Simulation summary

1. NaCrS2 [P-3m1], on the lattice of NaRhS2: r2SCAN incompressibility 70 GPa
2. BaSbO₃ [C2/m]: SevenNet-l3i5 (machine-learned potential) incompressibility 117 GPa
3. Co3Si [Cmcm]: PET-OMat-S (machine-learned potential) incompressibility 208 GPa
4. RhAl [P213], on the lattice of PdAl: r2SCAN incompressibility 156 GPa
5. CoIr2Si4 [C2/m]: SevenNet-l3i5 (machine-learned potential) incompressibility 170 GPa
6. Sr₃Tl [P4/mmm]: r2SCAN incompressibility 18 GPa
7. EuPtAl₂ [R3m]: MACE-MPA-0 (machine-learned potential) incompressibility 68 GPa
8. NaSbSe₂ [R3̄m]: PBEsol incompressibility 39 GPa
9. Sn2Ge2SSe3 [Cmmm]: PET-OMat-S (machine-learned potential) incompressibility 49 GPa
10. IrCu₄Ag [P3m1]: r2SCAN incompressibility 175 GPa
11. Na₂GeMoN₄ [I4̄]: r2SCAN incompressibility 81 GPa
12. Ti₂MoPt [P4/mmm]: EAM (force field) incompressibility 172 GPa
13. KPbF₃ [Pm3̄m]: TPSS incompressibility 42 GPa
14. CoPtNi₂Al₄ [P4mm]: r2SCAN incompressibility 183 GPa
15. Li₂PdS₂ [Cmc2₁]: PBEsol incompressibility 47 GPa
16. Ti₆N₆TeS₂ [P3̄1m]: r2SCAN incompressibility 163 GPa
17. Hg₈S₃Se₄Te [P4/mmm]: PET-MAD-S 1.6 (machine-learned potential) incompressibility 57 GPa
18. Fe2AlSi [P4/mmm]: PBEsol incompressibility 226 GPa
19. Cs₂SnCl₅Br [I4mm], in the Cs₂GeCl₅Br lattice: r2SCAN incompressibility 16 GPa
20. InGa₃N₄ [R3m]: PET-OMAD-S (machine-learned potential) incompressibility 162 GPa
21. Zn₅Cu [P4/mmm]: MACE-MPA-0 (machine-learned potential) (remark: doubtful: the cell is unstable against strain in DFT) incompressibility 73 GPa
22. CsGeSbBr6 [P312]: r2SCAN incompressibility 12 GPa
23. Hg₂NCl [P6₃/mmc]: PBEsol incompressibility 60 GPa
24. TiNiC2 [P4/nmm]: PET-OMat-S (machine-learned potential) incompressibility 203 GPa
25. BaSrPt₂Zn₃ [Cm]: PET-OMat-S (machine-learned potential) incompressibility 57 GPa
26. Rb₂K₂Zn₂SnSi [Amm2]: MACE-MPA-0 (machine-learned potential) incompressibility 13 GPa
27. Sr₂UNiO₆ [Fm3̄m]: CHGNet 0.3.0 (machine-learned potential) incompressibility 122 GPa
28. Sc₄Fe₃Pd [Cmmm]: PET-OMat-S (machine-learned potential) (remark: doubtful: it relaxed to a cell whose proportions differ from the given one's by over 8%) incompressibility 96 GPa
29. PS2 [P-3m1], on the lattice of AsS2: rev-vdW-DF2 incompressibility 22 GPa
30. NiSc₂S₄ [Fd3̄m]: PET-OMat-S (machine-learned potential) (remark: not the ground state) incompressibility 66 GPa
31. Hg₂Mg₃S₄Se [I4̄m2]: PBEsol incompressibility 56 GPa
32. BaIrRhP2 [I-4m2]: PBEsol incompressibility 106 GPa